First-principles data

At the HSE level, interstitial O in a stack of amorphous HfO2 between TiN(111) electrodes with 5.2 more O per nm² (1.3 Å from the electrode's outer plane at interface 2, 8.6×10¹³ per cm²) (remark: one site in one model; the defect moves or rebonds away from this site; run without spin) shows a defect-induced gain in Bader electrons of the electrode of 0.04 and a Bader charge of the O atom of -1.43 e.